First-principles data

When TiNbRh6Pb4 in Cmmm is calculated with PBEsol, the Debye characteristic temperature from elastic data is 208.5 K. When Mn3Cu2IrSi6 in C2/m is calculated with PBEsol, the Debye characteristic temperature from elastic data is 423.1 K. When CPSc3 in Cmcm is calculated with PBEsol, the Debye characteristic temperature from elastic data is 576.9 K. When Cd2MgSe5Sn2 in R3m (R3m ordered phase, 30% dissimilar pairs) is calculated with PET-OMAD-S (machine-learned potential), the Debye characteristic temperature from elastic data is 231.1 K. We ran r2SCAN on BrHOSr in P63mc and found that its Debye characteristic temperature from elastic data is 251.4 K. We ran PBEsol on Mg3TaO4 in Cmmm (on the lattice of Mg3VO4) and found that its Debye characteristic temperature from elastic data is 598.9 K. We ran HSE06 on AuNb in P4/mmm and found that its Debye characteristic temperature from elastic data is 308.2 K. When BiIn2S in P4/mmm is calculated with PBEsol, the Debye characteristic temperature from elastic data is 203.7 K.